Simulation summary

* baddeleyite (ZrO2), substitutional F on the O site neighboring an interstitial F atom, charge +1, spin 1/2, on the O site with 3 Zr at a mean 2.09 Å, about C1 symmetry, nucleus: Zr with 7 O at 2.06 to 2.27 Å, 2.16 Å from the atom with the most spin: DD-PBE0 on HSE06 geometries C_Q(⁹¹Zr) 17.8 MHz, atomic spin population (Voronoi partitioning) -0.015 electrons
* HfZrO4 (Pc), F on O's site next to Ta on Hf's site, polar orthorhombic phase, Hf and Zr in alternate (001) planes, charge -1, spin 1/2, on the O site with 2 Hf and 2 Zr at a mean 2.19 Å, about C1 symmetry, nucleus: Zr with 6 O at 1.99 to 2.29 Å and 1 F at 2.33 Å, 3.88 Å from the atom with the most spin: PBEsol on HSE06 geometries (remark: not checked against measurements; this charge is never the stable one) C_Q(⁹¹Zr) 25.8 MHz